r2SCAN+D3(BJ) run on carbon oxysulfide (space group No. 160), 1 GPa finished: volume = 18.7 Å³/atom
DFT-PBEsol run on Al2Se3S2 (space group No. 8) finished: volume = 22.3 Å³/atom
rVV10 run on CoIr4Zn (space group No. 123) finished: volume = 14.2 Å³/atom
DFT-HSE06 run on Ti2FePdSb2 (space group No. 122) finished: volume = 17.8 Å³/atom